* Ag2CuSnTe4 (#121): MACE-MPA-0 (machine-learned potential) average volume per atom 32 Å^3/atom
* ordered ZnSe0.8Te0.2 (#119), (100) biaxial strain, ε = -1%: r²SCAN average volume per atom 24 Å^3/atom